According to DFT-PBEsol, Li<sub>3</sub>Ga<sub>2</sub>AlO<sub>6</sub> (No. 12) has an O–neighbour distance averaged over the 6 closest atoms of 2.051 Å.
According to DFT-r2SCAN, Na<sub>2</sub>Bi<sub>2</sub>SO<sub>3</sub> (No. 44) has an O–neighbour distance averaged over the 6 closest atoms of 2.469 Å.